{"compound": "MnGa", "space_group": "Cmcm", "system": "+3.6% shear strain between [100] and [010]", "method": "DFT (r2SCAN)", "density of states within about 0.2 eV of the Fermi level [states/eV per atom]": 0.541, "mean Fermi velocity [10⁵ m/s]": 5.155, "spin polarisation near the Fermi level [%]": -47.30, "largest spin moment on one atom [μB]": 3.564, "energy relative to the unstrained cell [meV/atom]": 2.051, "shear stress [GPa]": 1.232}
{"compound": "TiNbCN", "space_group": "R3̄m", "method": "hybrid DFT (HSE06)", "density of states within about 0.2 eV of the Fermi level [states/eV per atom]": 0.262}
{"compound": "La₃AgAl₃Ge₂", "space_group": "P6̄2m", "method": "DFT (PBEsol)", "density of states within about 0.2 eV of the Fermi level [states/eV per atom]": 0.483, "shear modulus (Hill average) [GPa]": 36.11, "Young's modulus (Hill average) [GPa]": 93.36, "elastic constant C11 [GPa]": 97.44, "elastic constant C12 [GPa]": 61.83, "elastic constant C13 [GPa]": 54.68}
{"compound": "SrTi₂C₂", "space_group": "I4/mmm", "method": "SCAN", "density of states within about 0.2 eV of the Fermi level [states/eV per atom]": 0.399}